DFT results

Calculations on BaRuGa3 [I4mm] with DFT-PBEsol yield a formation enthalpy of -0.26 eV per atom. Calculations on InZnGaAl2 [I4mm] with SCAN (remark: doubtful: it includes the strain energy of another functional's geometry) yield a formation enthalpy of 0.05 eV per atom.